Calculated properties

r2SCAN gives the (100) surface of La3Ir [Pnma] (7.3 Å film) a computed band gap of 0.00 eV. HSE12s predicts that an InAl$_2$NP$_2$(100) slab [#44] (7.5 Å film) has a computed band gap of 2.47 eV. r2SCAN gives AlB$_3$PAs$_3$ [#6] a volume per atom of 15.4 Å³/atom. PBEsol predicts that a La$_2$RhSn$_4$(010) slab [#38] (9.2 Å film) has a work function Φ of 3.50 eV. HSE06 predicts that Al-site Zn ($\mathrm{Zn_{Al}}$) in ScCu$_4$Al [#216] (1 in 4) has a substitutional energy of 0.51 eV. HSE06 predicts that the (001) surface of orthorhombic CsMnO4 [Pnma] (4.0 Å film) has an electron affinity χ of 4.48 eV. mBEEF predicts that a Cs$_2$AgCl$_7$(010) slab [#139] (15.1 Å film) has an electron affinity χ of 6.23 eV. HSE06 predicts that a MgZn$_2$Se$_3$(100) slab [#119] (8.1 Å film) has a mean NN distance of 2.440 Å, a height difference between the highest and lowest nuclei in the film of 6.575 Å and a minimum atomic pair distance r$_{min}$ of 2.409 Å.